DFT results

DFT (PBE) run on β-Mn2V2O7 (space group C2/m), neutral V vacancy, 33-atom cell (remark: not the ground state) finished: average outward displacement of the defect's nearest neighbors = 0.297 Å, maximum change in position of a host atom = 0.992 Å
DFT (PBE) run on ceria (CeO2) (space group Fm-3m), neutral O vacancy, 24-atom cell finished: average outward displacement of the defect's nearest neighbors = 0.084 Å, maximum change in position of a host atom = 0.189 Å
DFT (PBEsol) run on TaNbCN (space group P3m1), neutral N vacancy (next to 6 Nb), 32-atom cell finished: average outward displacement of the defect's nearest neighbors = -0.021 Å, maximum change in position of a host atom = 0.037 Å
DFT (r2SCAN) run on Ti2TaNbAl12 (space group Pmmm), neutral Ta antisite on the Al site (site 1 of 6), 32-atom cell finished: average outward displacement of the defect's nearest neighbors = 0.025 Å, maximum change in position of a host atom = 0.072 Å
DFT (PBE) run on NaLiNb2O6 (space group R3), neutral Li vacancy, 40-atom cell finished: average outward displacement of the defect's nearest neighbors = 0.121 Å, maximum change in position of a host atom = 0.160 Å
DFT (PBE) run on Ga3AlN4 (space group Cm), neutral Ga vacancy (site 3 of 6), 32-atom cell finished: average outward displacement of the defect's nearest neighbors = 0.199 Å, maximum change in position of a host atom = 0.216 Å
DFT (PBEsol) run on Ge3SSeTe (space group Cm), neutral Ge antisite on the Se site, 24-atom cell finished: average outward displacement of the defect's nearest neighbors = -0.124 Å, maximum change in position of a host atom = 0.182 Å
DFT (PBEsol) run on LaYTa2O8 (space group C2), neutral Ta vacancy (site 1 of 2), 24-atom cell finished: average outward displacement of the defect's nearest neighbors = 0.276 Å, maximum change in position of a host atom = 0.406 Å